DFT results

Crystal; Symmetry; Case; Functional; Result
BaSr2O3; P-3m1; (10-11) surface, ending in half a plane of Ba over O; r2SCAN; surface energy 0.70 J/m²
tetragonal Be₂GeSiAs₄; I4̄; Al at the Ge position (Al_{Ge}); HSE06; "transition level above valence band (0/-1) 0.04 eV; transition level below conduction band (0/-1) 1.21 eV"
monoclinic Sb₂S₃; C2/m; Sb monovacancy (V_{Sb}), Wyckoff position 4i (0.13, 0, 0.49); HSE06; "transition level above valence band (+1/-3) 0.80 eV; transition level below conduction band (+1/-3) 0.81 eV"
cubic CuPt₇; Fm3̄m; neutral Pt monovacancy (V_{Pt}), Wyckoff 4a, (x, y, z) = (0, 0, 0), Pt-rich chemical potentials; r2SCAN; formation energy 0.93 eV